Simulation summary

hexagonal FeGe [P6/mmm] by r2SCAN (remark: the magnetic order is undecided) -> maximum magnetic moment on an individual atom 2.34 μB, μ_0M_s 0.00 T, absolute spin polarisation at the Fermi level 0.00 %, lowest energy among non-FM spin configurations, referenced to FM -0.6 meV per magnetic atom; vs experimental value: ordered moment 1.7 μB (hexagonal, for Fe, neutron diffraction); FeGe (B20, P213): saturation moment per atom 0.5 μB (bulk, field-saturated helimagnet)
Mg₄HgO₅ [C2/m] by GW (G₀W₀@r2SCAN) -> theoretical band gap Eg 3.6 eV
MgPd₄H₄ [I4/m] by r2SCAN -> volume 10 A^3/atom
CaAg2Te2 [P-3m1] by HSE06 -> theoretical Eg^dir 1.79 eV
Ti₂NbC₃ [Pnma] by r2SCAN -> bulk modulus B 281 GPa
Nb₂Cr₂C₃ [C2/m] by PBEsol -> volume 11 A^3/atom
YPtCu [Cmcm] by r2SCAN -> volume 19 A^3/atom
Cu₂CoSiO₅ [C2/m] by r2SCAN+U -> theoretical Eg^dir 1.84 eV
CuScSeS [C2/m] by r2SCAN -> bulk modulus B 69 GPa
Sc₃Ni₃Ga [Cmcm] by r2SCAN -> net spin moment 0.0 μB per atom
Sc₂HfN₃(101̄2) surface [P3̄m1] by r2SCAN -> specific surface energy 1.5 J m⁻²
Ca5(BO3)3F [Cm] by HSE06 -> theoretical Eg^dir 6.04 eV
CaAuP [P6₃/mmc] by r2SCAN -> volumetric mass density 7.15 g/cm^3, energy above the convex hull of competing phases -86 meV per atom, crystal binding energy relative to isolated atoms 3.97 eV per atom, N(EF) 0.05 per eV per atom
α-LiAlH₄ [P2₁/c] by r2SCAN (remark: the crystal is unstable) -> reaction energy for H₂ evolution 0.06 eV per molecule
Ti₂Cu₂Be₁₅ [R3̄m] by r2SCAN -> volume 9 A^3/atom
Mn₃Ga₄(001) surface [C2/m] by r2SCAN -> work function 4.9 eV
Ba₁₀Cu₅O₁₇ [Immm] by r2SCAN -> volumetric mass density 6.32 g/cm^3, energy above the convex hull of competing phases 27 meV per atom, crystal binding energy relative to isolated atoms 4.86 eV per atom, N(EF) 0.14 per eV per atom
Gd₃TlC [Pm3̄m] by r2SCAN -> maximum magnetic moment on an individual atom 7.01 μB, μ_0M_s 0.00 T, absolute spin polarisation at the Fermi level 0.00 %, lowest energy among non-FM spin configurations, referenced to FM -15 meV per magnetic atom
Ca(SH)2 [Pnnm] by HSE06 -> theoretical Eg^dir 4.47 eV
Nb3SeS3 [P63/m] by r2SCAN -> bulk modulus B 85 GPa
LiCuO₂ [C2/m] by HSE06 -> theoretical Eg^dir 2.81 eV
orthorhombic Ti₂NbAl(001) surface by r2SCAN -> specific surface energy 2.2 J m⁻²
BaIn2Te2S2 [F222] by r2SCAN+rVV10 -> volume 33 A^3/atom
orthorhombic LaYO₃ [Pnma] by r2SCAN -> volume 15 A^3/atom